Calculated properties

compound	space group	functional	mean atomic volume [Å³ per atom]
trigonal Ag2F9	P321	GGA-PBE	16.4